Simulation summary

Rb₂NaHoCl₆ [I4/m]
functional: r²SCAN+rVV10
formation energy: -2.5 eV/atom

Pt₄SiP₇ [R3]
functional: r2SCAN
formation energy: -0.7 eV/atom

LaBi2O4Br [P4/mmm]
functional: r²SCAN+D4
formation energy: -2.2 eV/atom

TbNi₄Pb [F-43m]
functional: r2SCAN
formation energy: -0.2 eV/atom

ZrPdAu [I4mm]
functional: r²SCAN+rVV10
formation energy: -0.8 eV/atom

SrCaHg₂O₄ [R-3m]
functional: r2SCAN
formation energy: -1.9 eV/atom

LiTh₄Sb₂Te₃ [P-3m1]
functional: r²SCAN+rVV10
formation energy: -1.2 eV/atom

Li₈HfO₆ [R-3]
functional: r2SCAN
formation energy: -2.4 eV/atom

K3Na2AlO4 [P42/nnm]
functional: PBE
formation energy: -1.6 eV/atom

Rb₂Pt₃Tl₅ [Fmmm]
functional: r2SCAN
formation energy: -0.2 eV/atom

CaNi₄Zn₂ [P4₂/mnm]
functional: PBE
formation energy: -0.2 eV/atom

Zn₃S₂Cl₂ [Pm]
functional: r2SCAN
formation energy: -1.1 eV/atom

Cs5GdO4 [P21/m]
functional: r2SCAN
formation energy: -1.8 eV/atom

matlockite-type calcium bromide fluoride
functional: r²SCAN+rVV10
formation energy: -3.3 eV/atom

TbCuS₂ [P2₁/c]
functional: r2SCAN
formation energy: -1.6 eV/atom

SrPd₂P₂ [P4/nmm]
functional: r2SCAN
formation energy: -0.8 eV/atom